{"compound": "Hf3TiS3Se5", "space_group": "No. 6", "method": "r2SCAN+rVV10", "direction-averaged hole mass m_h (harmonic mean) [m₀]": 0.263}
{"compound": "HfZrTiS4Se2", "space_group": "No. 8", "method": "EV93", "direction-averaged hole mass m_h (harmonic mean) [m₀]": 0.308}
{"compound": "ScSe2", "space_group": "No. 2", "method": "r²SCAN", "direction-averaged hole mass m_h (harmonic mean) [m₀]": 0.451}
{"compound": "K2HF", "space_group": "No. 166", "method": "r2SCAN+D4", "direction-averaged hole mass m_h (harmonic mean) [m₀]": 4.354}
{"compound": "ordered AlAs0.25Sb0.75", "space_group": "No. 156", "method": "LAK", "direction-averaged hole mass m_h (harmonic mean) [m₀]": 0.261}
{"compound": "MgV2Cl6", "space_group": "No. 12", "method": "rVV10", "remark": "not the ground state; doubtful", "direction-averaged hole mass m_h (harmonic mean) [m₀]": 5.827}
{"compound": "ZrSnSe4", "space_group": "No. 11", "system": "sheet, 1 layer", "method": "r2SCAN+D3(BJ)", "direction-averaged hole mass m_h (harmonic mean) [m₀]": 0.290}
{"compound": "Ba3SrCa2O6", "space_group": "No. 189", "method": "optB88-vdW", "direction-averaged hole mass m_h (harmonic mean) [m₀]": 0.901}
{"compound": "InPS2Se2", "space_group": "No. 5", "method": "GGA-PBEsol", "direction-averaged hole mass m_h (harmonic mean) [m₀]": 0.640, "Hill-averaged shear modulus G_H [GPa]": 11.46, "E_Hill [GPa]": 28.91, "Poisson's ratio ν_H in the Hill approximation": 0.261, "longitudinal acoustic velocity (polycrystalline average) [km s⁻¹]": 2.985}
{"compound": "Rb3K2CuAsP", "space_group": "No. 160", "method": "HISS", "remark": "doubtful", "direction-averaged hole mass m_h (harmonic mean) [m₀]": 1.436}
{"compound": "ZnAl2SiAs4", "space_group": "No. 121", "method": "TASK", "direction-averaged hole mass m_h (harmonic mean) [m₀]": 0.319}
{"compound": "Ga2SeS", "space_group": "P2/m", "system": "sheet, 2 layers", "method": "r2SCAN+D3(BJ)", "direction-averaged hole mass m_h (harmonic mean) [m₀]": 3.726}